1. MoCu3La4O12 (space group P21/m): r2SCAN+U free path beyond which half of the heat is carried at 300 K by the Boltzmann equation in r2SCAN+U 23.4 nm, share of the heat-carrying phonons' scattering that is by four-phonon collisions at 300 K by the Boltzmann equation in r2SCAN+U 17.0 %
2. ilmenite-type manganese metastannate (space group R-3): r2SCAN+U free path beyond which half of the heat is carried at 300 K by the Boltzmann equation in r2SCAN+U 60.2 nm, share of the heat-carrying phonons' scattering that is by four-phonon collisions at 300 K by the Boltzmann equation in r2SCAN+U 7.0 %